| formula | symmetry | system | theory | remark | E_vac − E_VBM [eV] | measured |
|---|---|---|---|---|---|---|
| Bi6Te5SSe3 | - | sheet | PBEsol+D3(BJ) | doubtful | 5.9 | - |
| Al2GeSiO7(0 1 0) surface | Cm | t_film = 3.9 Å | PBE0@PBE | doubtful: the cell's symmetry or starting geometry may have kept it from a lower structure | 7.5 | - |
| HfSSe | P2/m | two-dimensional (2D) nanosheet, 3-layer slab | optB88-vdW | - | 6.1 | - |
| SrNi2As2(1 0 1) surface | I4/mmm | t_film = 3.8 Å | PBEsol | - | 4.8 | - |
| scheelite-type AgReO4(0 0 1) surface | - | t_film = 5.7 Å | r2SCAN | - | 7.3 | - |
| NaNO2(0 1 0) surface | Imm2 | t_film = 5.4 Å | PBEsol | - | 6.4 | - |
| ZrSiC2 | P63mc | (10-10) surface, 5.7 Å film | PBEsol | - | 3.0 | - |
| AgCoO2(11-20) surface | R-3m | t_film = 4.3 Å | r2SCAN | - | 4.8 | - |
| Mg4SSe3 | P-6m2 | (11-20) surface, 6.7 Å film | HSE06@PBE | - | 6.1 | - |
| CdI2-type NiO2 | - | two-dimensional (2D) nanosheet, 4-layer slab | PBE+D3(BJ) | - | 8.0 | - |
| InTe | - | two-dimensional (2D) nanosheet | PBEsol | - | 5.1 | - |
| ordered PbS0.5Se0.5(1 0 0) surface | P4/nmm | t_film = 8.6 Å | HSE06@PBE | - | 4.9 | - |
| AgSbBr4 | P2/m | two-dimensional (2D) nanosheet, 1L | PBE+D3(BJ) | - | 6.0 | - |
| half-Heusler TiCoSb(1 1 0) surface | F-43m | t_film = 8.3 Å | PBE | - | 4.3 | - |
| trigonal Te | P3121 | (0001) surface, 6.0 Å film | r2SCAN | - | 5.9 | Te (P3121): ionisation energy = 4.9 eV (sum of gap and electron affinity) |
| WS2 | - | neutral S vacancy in a sheet, 36-atom supercell | PBE | - | 5.7 | - |
| B1 AgCl(0 0 1) surface | - | t_film = 13.6 Å | r2SCAN | - | 5.5 | AgCl (Fm-3m): ionisation energy = 6 eV (photoemission threshold) |
| TiSiO4(0 0 1) surface | P21 | t_film = 4.8 Å | HSE06 | - | 7.2 | - |
| ScZnAlO4(11-20) surface | R3m | t_film = 8.0 Å | PBEsol | - | 5.9 | - |
| MgGeO3 | C2/m | (100) surface, 10.7 Å film | PBEsol | - | 6.6 | - |
| ZrS2 | - | two-dimensional (2D) nanosheet | HSE06@PBE | - | 7.0 | - |
| RbAuS(1 0 0) surface | Cmcm | t_film = 6.6 Å | PBEsol+D3(BJ) | - | 4.5 | - |
| InGaAl2N4 | P3m1 | (11-20) surface, 4.9 Å film | HSE06@PBE | - | 6.1 | - |
| Sc2GaN3(10-10) surface | P-3m1 | t_film = 10.8 Å | PBE | - | 4.3 | - |